Calculated properties

crystal  system  method  remark  result
isolated neutral V–Fe diatomic system  lowest electronic state found, spin-unrestricted  scalar-relativistic r2SCAN  -  spin-squared expectation value ⟨S²⟩ at 0.2 Å 8.76; spin-squared expectation value ⟨S²⟩ at 0.25 Å 0.76; spin-squared expectation value ⟨S²⟩ at 0.3 Å 0.76; spin-squared expectation value ⟨S²⟩ at 0.35 Å 0.76; spin-squared expectation value ⟨S²⟩ at 0.4 Å 0.76; spin-squared expectation value ⟨S²⟩ at 0.45 Å 3.76
Hf(MeCp)2Me(OMe) adsorbed on bare RuO2(110)  coverage 0.85 per nm², intact  r2SCAN+rVV10  this method missed its lab check; partly dissociated, with a bond stretched by over 18%; the slab's magnetism is unchecked; the slab's magnetism is probably much exaggerated; at best metastable, as a reacted form is lower in r2SCAN+rVV10; a bond of the surface opens  adsorption energy, defined as E(adsorbate/surface) − E(surface) − E(free adsorbate) -2.77 eV